Compound	System	Method	Remark	Result
Ge-Ge bond oxidation by HO2⁻ in water (Ge cluster model Ge(GeH3)F2-GeH3)	stepwise oxidative pathway, 1 M etchant, 3 added explicit waters	ωB97M-V/SMD//B3LYP-D4	this method missed its lab check; probably too high, as this functional overestimates saddles with a long O-O bond; ωB97M-V's barriers for Ge and SiGe are far above those from measured etch rates	overall free-energy barrier ΔG‡ (25 °C, largest climb from the reactants or any earlier minimum, even an off-pathway one) 87.3 kJ/mol; common logarithm of the transition-state theory (TST) rate per bond per second in 1 molar etchant at 25 °C -2.5; log10 of the dilute-limit bimolecular TST rate constant per bond in M⁻¹ s⁻¹ at 25 °C 2.8
the gas-phase dissociative ionization e⁻ + WHCl3 → WHCl2 + Cl⁺ + 2 e⁻	-	r2SCAN-D4//ωB97X-D3(BJ)	not checked against measurements	Eth (thermochemical, 0 K) 17.46 eV
an isolated pair of neutral Cr and Zr atoms	lowest electronic state found, positive if the Zr end is positive	scalar-relativistic r2SCAN	-	dipole moment at a separation of 2 Å 0.55 D
Ruddlesden-Popper form of Sr3Ti2O7	(001) film clamped to the lattice of SrRuO3, space group I4/mmm, the ideal Ruddlesden-Popper cell's axes a ≤ b, single domain at 0 K and fixed strain	r2SCAN+rVV10 with PBEsol's Born charges and ε∞	this method missed its lab check	lowest principal value of the static dielectric constant κ 26.8; intermediate principal static relative permittivity 226; largest principal static dielectric constant 233
LaAlO3 (amorphous)	reaction La-O + NH3 → La-NH2 + H-O of one molecule with one La-O bond, at one 2.79 Å bond chosen for a low-lying TS, where the attacked La has 6 O neighbors and the leaving O has 4 La, at 87°, 127° and 130° to the bond	r2SCAN+rVV10	a learned potential made the glass; the attacked bond doesn't fully break	calculated band gap Eg at Γ for the transition structure 4.24 eV; calculated Γ-point electronic gap of the cell in the reaction's final state 4.20 eV
Nb-substituted β-Ga2O3 (C2/m, Nb on Ga sites, Nb/(Nb+Ga) = 8.33 at.%, 3.2×10²¹ cm⁻³)	uncharged dopants in a regular array, each next to 6 oxygen atoms, r2SCAN lattice as before doping, mirror-only site symmetry, SOC ignored	LAK on r2SCAN geometries	not checked against measurements; dopant states pin the Fermi level, so the carrier count is an estimate	rms electron–impurity matrix element times supercell volume at momentum transfer 0.87 Å⁻¹, 1.74 eV from the band edge 24 eV Å³
interstitial-type H defect near the boundary of non-crystalline SiO2 on non-crystalline InGaZnO4	4.0 Å from interface 2 in a-InGaZnO4, bonded to 1 O for q = +1 and to 1 Ga for q = -1	TASK	one site in one model; a metastable level in HSE06; the glass itself may hold the carrier; the same calculation in HSE06 missed its lab check	defect level (0/-1) above EV of a-InGaZnO4 0.49 eV
the gas-phase dissociation In(O)H⁻ → InO + H⁻	-	ωB97M-V//ωB97X-D3(BJ)	not checked against measurements	0 K dissociation energy 2.55 eV